Computed values

According to r2SCAN, MnCu2Au2 (C2/m) has a B_0 of 142 GPa.

According to r2SCAN, Er2CuB4O10 (No. 14) has a B_0 of 209 GPa.

According to r2SCAN+U, CaNiH3BP2O10 (No. 15) has a B_0 of 81 GPa.

At the r2SCAN level, Ca3RuN3 (No. 63) shows a B_0 of 95 GPa.

At the r2SCAN+rVV10 level, Ba3Pt4Sb4 (Immm) shows a B_0 of 79 GPa.

At the r2SCAN level, Sc3AgZn8 (P3m1) shows a B_0 of 94 GPa.

At the r2SCAN level, HfTiIr2Cu2Ga2 (No. 115) shows a B_0 of 190 GPa.

At the r2SCAN level, RhGa2 (No. 62) shows a B_0 of 141 GPa.